Compound, Symmetry, Case, Theory, Remark, Gallium-69 contact hyperfine constant [MHz], Dipolar hyperfine coupling T(⁶⁹Ga) (A∥ = A_iso + 2T) [MHz]
wurtzite gallium(III) nitride, P6₃mc, "Ca(Ga) defect, charge +1, spin 1, about Cs symmetry, nucleus: Ga with 4 N at 1.93 to 1.95 Å, 3.4 Å from the atom with the most spin, mean of 2 alike", PBEsol on HSE06 geometries, the isotropic part lacks core polarization, -9.51, 0.28